Simulation summary

Cu4Sn3Pb5 in P-43m by HSE06 → theoretical electronic band gap 0.0 eV
CaIrP (110) in I4_1md, no. 109, 11.7 Å thick layer by r2SCAN → density of states within about 0.2 eV of the Fermi energy 0.326 states/eV per atom
RbNaCuP in P2_1/m, no. 11 by PBEsol (remark: doubtful) → m_h* (harmonic average over directions) 1.520 m_0
Heusler MnCo2Si, point defect W_Mn, on 1 of 8 sublattice sites by HSE06 → density of states within about 0.4 eV of the Fermi energy 0.174 states/eV per atom, electron spin polarization in an energy window around E_F 80.45 %, net spin magnetic moment per cell 39 Bohr magnetons, maximum site-projected spin moment 3.563 Bohr magnetons
ScCuGe in P31m, no. 157, point defect Si_Ge (next to 3 Cu and 6 Sc), on 1 of 9 sublattice sites by HSE06 → substitutional energy 0.1 eV
Ta3W2C5 (010) in Immm, no. 71, 8.8 Å thick layer by HSE06 → density of states within about 0.2 eV of the Fermi energy 0.251 states/eV per atom
ZnWO4 (001) in P2_1/c, no. 14, 7.7 Å thick layer by r²SCAN+rVV10 → E_surf 1.2 J m-2
Cu2SiS3 in Fdd2, (010) surface, 5.5 Å film by HSE12s → valence band maximum below the vacuum level 6.2 eV